Calculated properties

With MACE-MPA-0 (machine-learned potential), we obtain for AlGa4P4As (space group I-4m2) a ΔEf of -0.45 eV per atom.